Computed values

r²SCAN run on stannite Cu2CdSnS4, under biaxial strain of +1.2% in the (001) plane finished: strain component in the direction normal to (001) = -1.624 %
GGA-PBEsol run on Pb2ZrTiO6 in #99, under biaxial strain of +1.2% in the (001) plane finished: strain component in the direction normal to (001) = -1.761 %
GGA-PBEsol run on WO3 in #129, under biaxial strain of -0.75% in the (001) plane finished: strain component in the direction normal to (001) = 0.686 %
GGA-PBE run on TaO2F in #131, under biaxial strain of +3% in the (001) plane finished: strain component in the direction normal to (001) = -0.316 %
GGA-PBE run on ZrTi3O8 in P-4m2, +1.2% biaxial strain in the (001) plane finished: strain component in the direction normal to (001) = -1.542 %
GGA-PBEsol run on ZrTi2N3 in #139, under biaxial strain of -2% in the (001) plane finished: strain component in the direction normal to (001) = 0.876 %
GGA-PBE run on RuCuAl4 in #129, under biaxial strain of -2% in the (001) plane finished: strain component in the direction normal to (001) = 2.649 %
DFT-LDA run on tetragonal HfO2, under biaxial strain of +1.5% in the (001) plane finished: strain component in the direction normal to (001) = -0.591 %